Simulation summary

Measurements on Lu2O3 (Ia-3) find an electron affinity of 2 eV. r2SCAN gives Lu2O3 (0001) (R-3c, rhombohedral) (9.8 Å film) an electron affinity of 1.03 eV.

rVV10 predicts that an isolated sheet of Pt3HfSe8 (C2/m, monoclinic) (2 layers) has an electron affinity of 5.02 eV.

PBEsol predicts that SnZnTl2Se4 (100) (I-42m, tetragonal) (4.0 Å film) has an electron affinity of 4.42 eV.

HISS predicts that CdMg2O3 (010) (Cc, monoclinic) (15.1 Å film) has an electron affinity of 2.94 eV.

r2SCAN+D3(BJ)-ATM predicts that an isolated sheet of GaInS2Se (Cmc21, orthorhombic) (2 layers) has an electron affinity of 4.53 eV.

r2SCAN+D3(BJ)-ATM predicts that the (100) surface of NaAlSe2 (I4/mcm) (3.8 Å film) has an electron affinity of 2.74 eV.

HSEsol gives an isolated sheet of Pt3S2Se4 an electron affinity of 4.33 eV.

r2SCAN gives the (010) surface of Hg2Zn3Te5 (Cm) (4.4 Å film) an electron affinity of 3.41 eV.

r2SCAN gives a Br-on-Se substitution (Br_Se) (next to 1 Mo and 2 Re) in a sheet of ReMoTaSe6 (1 in 18) (remark: doubtful) an electron affinity of 4.19 eV.

HSE06 predicts that AlKS2 (001) (C2/c, monoclinic) (10.1 Å film) has an electron affinity of 2.11 eV.

TASK gives Sc5Y2N7 (100) (C2/m, monoclinic) (10.2 Å film) an electron affinity of 1.12 eV.

LDA predicts that WPtSrO6 (11-20) (P312, trigonal) (10.5 Å film) (remark: doubtful: a missing or small moment may come from starting with too little spin, or none) has an electron affinity of 5.90 eV.